Calculated properties

La2Ir4CuGa3 (space group P-4m2) was studied in HSE06 hybrid DFT, where its density of electronic states g(E) within roughly 0.4 eV on either side of the Fermi level equals 0.323 states/eV per atom.
Within DFT (PBEsol), neutral V_{Sn} (3-fold site) in Y4Ni2InSn4 (space group P-1) (periodic cell with 33 atoms) is found to have a density of electronic states g(E) within roughly 0.4 eV on either side of the Fermi level of 0.540 states/eV per atom.
Neutral V_{C} (site 3 of 4) in ordered Ge3.5Si1.5C2 (space group Cm) (periodic cell with 42 atoms) was studied in DFT (PBEsol), where its density of electronic states g(E) within roughly 0.4 eV on either side of the Fermi level equals 0.240 states/eV per atom.
ScHfZr6 (space group P-6m2) was studied in r2SCAN+SOC, where its density of electronic states g(E) within roughly 0.4 eV on either side of the Fermi level equals 0.854 states/eV per atom.
Within DFT-LDA, neutral V_{C} (site 2 of 2) in Ti5C4O (space group R-3m) (periodic cell with 40 atoms) is found to have a density of electronic states g(E) within roughly 0.4 eV on either side of the Fermi level of 0.343 states/eV per atom.
Neutral V_{Cu} (site 1 of 5) in Ti6Cu5Al (space group P4mm) (periodic cell with 48 atoms) was studied in DFT (PBEsol), where its density of electronic states g(E) within roughly 0.4 eV on either side of the Fermi level equals 0.607 states/eV per atom.
In3Ga3PSb5 (space group Pmm2) was studied in r2SCAN+SOC, where its density of electronic states g(E) within roughly 0.4 eV on either side of the Fermi level equals 0.039 states/eV per atom.
Within rVV10, CsCl-type RhIn (space group Pm-3m) is found to have a density of electronic states g(E) within roughly 0.4 eV on either side of the Fermi level of 0.514 states/eV per atom.
VPt2Se4Te2 (space group C2/m) was studied in HSE06+D3(BJ), where its density of electronic states g(E) within roughly 0.4 eV on either side of the Fermi level equals 0.217 states/eV per atom, its near-EF spin polarization equals 8.44 % and its maximum site-projected spin moment equals 1.879 μB.
Within BLYP, neutral V_{Bi} (5-fold site) in Hf2GaBi3 (space group P-4m2) (periodic cell with 24 atoms) is found to have a density of electronic states g(E) within roughly 0.4 eV on either side of the Fermi level of 0.496 states/eV per atom.
Within DFT-LDA, Li_{Mg} in ordered Mg0.5Zn0.5Ag (space group Fm-3m) (substituted fraction x = 1/8) is found to have a density of electronic states g(E) within roughly 0.4 eV on either side of the Fermi level of 0.273 states/eV per atom.
MgCoZn11 (space group P-1) was studied in DFT (PBEsol), where its density of electronic states g(E) within roughly 0.4 eV on either side of the Fermi level equals 0.347 states/eV per atom.
Within r2SCAN-L, neutral Se_{Rh} in LaRh6Se8 (space group R-3) (periodic cell with 30 atoms) is found to have a density of electronic states g(E) within roughly 0.4 eV on either side of the Fermi level of 0.453 states/eV per atom.
Neutral V_{Cu} (site 6 of 8) in RuCu8Al3 (space group P3m1) (periodic cell with 36 atoms) was studied in r2SCAN meta-GGA, where its density of electronic states g(E) within roughly 0.4 eV on either side of the Fermi level equals 0.365 states/eV per atom.
A neutral C vacancy in Si4CGe3 (space group P-4m2) (64-atom cell) was studied in DFT (PBEsol), where its density of electronic states g(E) within roughly 0.4 eV on either side of the Fermi level equals 0.166 states/eV per atom.
Within HSE06 hybrid DFT, Au_{Pd} (next to 8 Pd, 1 Ru and 5 Ti) in Ti3RuPd4 (space group P4/mmm) (substituted fraction x = 1/16) is found to have a density of electronic states g(E) within roughly 0.4 eV on either side of the Fermi level of 0.326 states/eV per atom.
Within r2SCAN meta-GGA, neutral V_{Si} in ThCr2Si2-type SrCo2Si2 (periodic cell with 25 atoms) is found to have a density of electronic states g(E) within roughly 0.4 eV on either side of the Fermi level of 0.521 states/eV per atom.
Within HISS, neutral V_{N} in Ti6Ga2N (space group P4/mmm) (periodic cell with 36 atoms) is found to have a density of electronic states g(E) within roughly 0.4 eV on either side of the Fermi level of 0.669 states/eV per atom.
Within AM05, Zr substituting for Nb in HfTaNb (space group P3m1) (1 in 9) is found to have a density of electronic states g(E) within roughly 0.4 eV on either side of the Fermi level of 1.260 states/eV per atom.
Bi_{Fe} in Cu3FeS4 (space group I-42m) (substituted fraction x = 1/4) was studied in r2SCAN meta-GGA, where its density of electronic states g(E) within roughly 0.4 eV on either side of the Fermi level equals 0.554 states/eV per atom, its near-EF spin polarization equals 29.32 %, its total magnetic moment per cell equals 8.978 μB and its maximum site-projected spin moment equals 3.419 μB.
Within vdW-DF-cx, Sr_{Sc} in Sc2IrO6 (space group P42/mnm) (substituted fraction x = 1/8) is found to have a density of electronic states g(E) within roughly 0.4 eV on either side of the Fermi level of 0.606 states/eV per atom.
Neutral Si_{i} in Zr5TaSi4 (space group P4/m) (periodic cell with 30 atoms) was studied in r2SCAN+SOC, where its density of electronic states g(E) within roughly 0.4 eV on either side of the Fermi level equals 0.476 states/eV per atom.
Within DFT (PBEsol), Mg_{Ca} in CaYS2 (space group R-3m) (substituted fraction x = 1/7) is found to have a density of electronic states g(E) within roughly 0.4 eV on either side of the Fermi level of 0.330 states/eV per atom.
Within DFT (PBEsol), Cu_{Pd} in orthorhombic palladium monosilicide (substituted fraction x = 1/16) is found to have a density of electronic states g(E) within roughly 0.4 eV on either side of the Fermi level of 0.285 states/eV per atom.